Computed values

Calculations on Ca3Zn3Te2O12 in Ia-3d with r²SCANh, of the electrons alone, at long wavelengths yield a birefringence of 0.000 and a refractive index of 1.856.

With strained cells' levels (r²SCAN, without spin-orbit coupling), we obtain for Mg2Cu3SbO6 in R-3c an electrons' deformation potential of 5.4 eV.

Calculations on MgSr2BaSi2O8 in P-3m1 with hybrid DFT (HSE06) yield a formation energy of -3.1 eV per atom.

Calculations on ZnHg2S3 in Cmc21 with hybrid DFT (HSE06) yield a computed band gap of 1.3 eV.

Calculations on Ga3CuAs2Te2(210) in C2 with r²SCAN+rVV10 yield a surface energy of 0.7 J/m².

With DFT (r2SCAN), we obtain for InCuCaTe3 in Cm an electronic permittivity by r2SCAN of 7.89.

Calculations on SiTe in Cmc21 with optB86b-vdW yield a density of 4.58 g/cm³ and an energy above competing phases of 42 meV/atom.

With hybrid DFT (HSE06), we obtain for HgCuAgGeTe4 in I-4 (remark: without spin-orbit coupling) a computed band gap of 0.3 eV.